First-principles data

CdIn₄P₄Se (R3m) by DFT-PBEsol -> reciprocal of the direction-averaged inverse hole effective mass 0.117 m₀, polycrystalline shear modulus in the Voigt-Reuss-Hill approximation 28.11 GPa, Hill-averaged Young's modulus 73.48 GPa, elastic constant C11 107.6 GPa, elastic constant C12 43.86 GPa
Ge₂BiInTe₅ (P3m1) by DFT-r2SCAN -> mean density of states in a window of roughly ±0.4 eV centred on E_F 0.276 states/eV per atom
Bi4Si3O12 (I-43d), Sb substituting for Bi, 1 in 8 by rSCAN (remark: doubtful: it includes the strain energy of another functional's geometry) -> substitution energy 0.07 eV
CsKRhF₆ (P3m1) by DFT-PBEsol -> ΔE_f -2.22 eV per atom